{"formula": "Bi2OS2", "sg": "P4/nmm, no. 129", "xc": "rev-vdW-DF2", "density [g/cm³]": 7.51, "energy above competing phases [meV/atom]": -7}
{"formula": "ZrSCl", "sg": "Pmmn, no. 59", "xc": "r²SCAN", "density [g/cm³]": 3.76, "cohesive energy [eV/atom]": 5.26, "states at Fermi level [per eV per atom]": 0.387}
{"formula": "alpha-bismuth monobromide", "xc": "r2SCAN+rVV10", "density [g/cm³]": 6.92, "energy above competing phases [meV/atom]": 14, "cohesive energy [eV/atom]": 2.54}
{"formula": "lithium scandate", "sg": "R-3m, no. 166", "xc": "r²SCAN", "density [g/cm³]": 3.44, "cohesive energy [eV/atom]": 6.03}
{"formula": "Na2PO3", "sg": "C2/m, no. 12", "xc": "r²SCAN", "density [g/cm³]": 2.65, "energy above competing phases [meV/atom]": 33, "cohesive energy [eV/atom]": 4.63}
{"formula": "NaV2HS2", "sg": "P4/mmm", "xc": "r2SCAN+rVV10", "density [g/cm³]": 3.32, "cohesive energy [eV/atom]": 4.25}
{"formula": "intermetallic Ti4NbAl3", "sg": "I4/mmm, no. 139", "case": "no spin", "xc": "r²SCAN", "density [g/cm³]": 4.62, "cohesive energy [eV/atom]": 4.86, "states at Fermi level [per eV per atom]": 0.40}
{"formula": "Co2NBr", "sg": "C2, no. 5", "xc": "r2SCAN+rVV10", "density [g/cm³]": 5.82, "energy above competing phases [meV/atom]": 257, "cohesive energy [eV/atom]": 4.05, "states at Fermi level [per eV per atom]": 0.25}
{"formula": "K2SnF6", "sg": "C2/m", "case": "no spin", "xc": "r2SCAN+U", "density [g/cm³]": 2.96}
{"formula": "RbMnFeCl6 (rubidium manganese iron chloride)", "sg": "F-43m, no. 216", "xc": "r2SCAN+U+rVV10", "density [g/cm³]": 2.92, "energy above competing phases [meV/atom]": 76}
{"formula": "NH4SnI5", "sg": "P-42m", "xc": "r²SCAN", "density [g/cm³]": 3.06, "energy above competing phases [meV/atom]": 50, "cohesive energy [eV/atom]": 2.56}
{"formula": "SrSb3 (strontium antimonide)", "sg": "C2/m, no. 12", "xc": "r2SCAN+rVV10", "density [g/cm³]": 5.85, "energy above competing phases [meV/atom]": 3, "cohesive energy [eV/atom]": 3.19, "states at Fermi level [per eV per atom]": 0.16}